compound	case	theory	remark	result
reaction BH3* + F* → BH2* + HF* on Ir(211) precovered with 12.8 F per nm²	slab cell with a surface area of 1.09 nm²	optB88-vdW//rev-vdW-DF2	the same calculation in rev-vdW-DF2 missed its lab check on clean surfaces' barriers; the layer rearranges into a higher form than its reference, and a lower one may exist	ΔE‡ from the separately adsorbed reactants 1.16 eV
amorphous In-Ga oxide (In:Ga = 1:1)	In atom (bonded to 6 O; to 5 O without the defect; 2.67 Å from the defect) at interstitial H (charge +1; as a hydroxyl; nearest metals Ga at 2.5 Å, In at 2.7 Å, In at 2.7 Å, Ga at 2.8 Å and In at 3.1 Å)	r2SCAN	such values missed their lab check, which had only other elements; a learned potential made the glass	C_Q (e²qQ/h) of ¹¹⁵In 302 MHz; EFG tensor asymmetry 0.80